Calculated properties

With ωB97M-V/SMD//B3LYP-D4, we obtain for aqueous Si–N cleavage of the Si(OH)3-NHSiH3 cluster model of SiN_x with water as the reactant and H2SO4 as the promoter (3 additional explicit water molecules, 1 M preassociated etchant, associative pathway) (remark: this method missed its lab check; the change with temperature is unreliable; ωB97M-V's Si-N barriers are far below those from measured etch rates) a Gibbs energy barrier at 80 °C (largest rise from the reactants or any minimum reached first) of 39.7 kJ/mol, a log10 of the Eyring rate per bond in s⁻¹ (80 °C, 1 mol/L of preassociated etchant) of 7.0, a Gibbs energy barrier at 160 °C (largest rise from the reactants or any minimum reached first) of 56.4 kJ/mol and a log10 of the Eyring rate per bond in s⁻¹ (160 °C, 1 mol/L of preassociated etchant) of 6.2.
Calculations on the aqueous cleavage of the Si-Ge bond of SiH-Ge at a corner of a ten-atom cage cut from silicon and capped with H, as on a (111) face, with Si elsewhere (a cluster model of SiGe) by OH⁻ (3 further explicit waters, etchant at 1 mol/L, direct path with no adduct) with ωB97M-V/SMD//B3LYP-D4 (remark: this method missed its lab check; the change with temperature is unreliable; ωB97M-V's barriers for Ge and SiGe are far above those from measured etch rates) yield a Gibbs energy barrier at 80 °C (largest rise from the reactants or any minimum reached first) of 62.9 kJ/mol and a log10 of the Eyring rate per bond in s⁻¹ (80 °C, 1 mol/L of etchant) of 3.6.
Calculations on the aqueous cleavage of the Si-C bond of SiF3-CH2SiH3 (a cluster model of SiC or SiCO) by OH⁻ (3 further explicit waters, etchant at 1 mol/L, associative path) with ωB97M-V/SMD//B3LYP-D4 (remark: this method missed its lab check; the change with temperature is unreliable) yield a Gibbs energy barrier at 80 °C (largest rise from the reactants or any minimum reached first) of 138.9 kJ/mol and a log10 of the Eyring rate per bond in s⁻¹ (80 °C, 1 mol/L of etchant) of -7.7.
With ωB97M-V/SMD//B3LYP-D4, we obtain for the HF-assisted hydrolysis of the Si–F bond in Si(OH)F2-F in aqueous solution (explicit solvation by 3 further H2O, 1 mol dm⁻³ etchant, by an associative mechanism) (remark: this method missed its lab check; the change with temperature is unreliable) a Gibbs energy barrier at 80 °C (largest rise from the reactants or any minimum reached first, even off the path) of 67.9 kJ/mol and a log10 of the Eyring rate per bond in s⁻¹ (80 °C, 1 mol/L of etchant) of 2.8.